Computed values

B1 MgS (element: Mg) was studied in r²SCAN, with a core hole, where its site-averaged magnesium 2p3/2 XPS binding energy calculated with a core hole equals 49.68 eV and its maximum Mg 2p3/2 BE difference between sites equals 0.00 eV.